1. PdSe₂(100) surface (space group Pa3̄), thickness t = 9.3 Å: PET-OMat-S (machine-learned potential) surface energy 0.21 J/m²
2. PbCdTe2 (space group R-3m), (11-20) surface, 9.0 Å film: DFT (LDA) surface energy 0.37 J/m²
3. SnGe4Se2Te3 (space group Cm), (010) surface, 6.2 Å film: PET-MAD-S 1.6 (machine-learned potential) surface energy 0.40 J/m²
4. ZnAuHf₄(100) surface (space group C2/m), thickness t = 11.4 Å: PET-OMat-S (machine-learned potential) surface energy 2.16 J/m²
5. HgZnSeTe (space group R3m), (11-20) surface, 6.5 Å film: DFT-PBEsol surface energy 0.28 J/m²
6. ZrTiN2 (space group P4/mmm), (110) surface, 4.4 Å film: LDA (VWN) (remark: doubtful: it includes the strain energy of another functional's geometry) surface energy 1.73 J/m²
7. wurtzite GaP(112̄0) surface, thickness t = 3.8 Å: PET-OMAD-S (machine-learned potential) surface energy 0.70 J/m²; vs lab value: GaP (F-43m): surface energy 1.5 J/m² (single crystal, (110) face, indentation bend fracture)
8. Mg₄SiGe(101) surface (space group P4/mmm), thickness t = 3.6 Å: DFT-r2SCAN surface energy 0.70 J/m²
9. Mo₃W(010) surface (space group Cmmm), thickness t = 8.9 Å: PW91 (remark: doubtful: it includes the strain energy of another functional's geometry) surface energy 2.91 J/m²
10. PdPtGeSi(100) surface (space group Pmn2₁), thickness t = 8.9 Å: DFT-PBEsol surface energy 1.55 J/m²
11. BiLa₂O₂(100) surface (space group I4/mmm), thickness t = 4.1 Å: DFT-r2SCAN (remark: doubtful: it includes the strain energy of another functional's geometry) surface energy 0.78 J/m²
12. marcasite-type FeSe₂(100) surface (space group Pnnm), thickness t = 21.2 Å: MACE-MPA-0 (machine-learned potential) surface energy 1.16 J/m²
13. HfN (space group P63/mmc), (10-10) surface, 5.4 Å film: DFT-PBEsol surface energy 2.32 J/m²
14. Zn₂CdSe₃(101̄0) surface (space group P6₃mc), thickness t = 10.6 Å: MACE-MPA-0+D3(BJ) (machine-learned potential) surface energy 0.43 J/m²
15. Cd₂SSe(112̄0) surface (space group R3m), thickness t = 8.4 Å: DFT-PBE (remark: doubtful: it includes the strain energy of another functional's geometry) surface energy 0.28 J/m²
16. SnMg₂(101̄0) surface (space group P6̄2m), thickness t = 14.6 Å: AM05 (remark: doubtful: it includes the strain energy of another functional's geometry) surface energy 0.68 J/m²